Within r2SCAN ΔSCF on r2SCAN+rVV10 geometries, bare α-quartz SiO2(0001), closed by siloxane bridges (remark: its lab check passed, but had no case like this) is found to have a Si 2p3/2 binding energy (interior line, about 4 Å deep, referenced to the vacuum level, calibrated to one measured line) of 108.99 eV and an O 1s binding energy (interior line, about 4 Å deep, referenced to the vacuum level, calibrated to one measured line) of 538.31 eV.
Within HSE06 ΔSCF on r2SCAN+rVV10 geometries, a Si atom (in Cl3Si; bonded to 3 Cl, and to Si of the surface) of the adsorbed product of the step Si-H* + SiCl4 → Si-SiCl3* + HCl on H-covered Si(100)-p(2×1) with all dimers doubly occupied (one H per dimer Si) (coverage 0.85 per nm²) (remark: its lab check passed, but had no case like this; the product may have lower forms) is found to have a Si 2p3/2 binding energy (referenced to the vacuum level of the adsorbate-free surface, calibrated to one measured line) of 107.09 eV and a Si 2p3/2 CLS relative to the substrate component of 3.18 eV.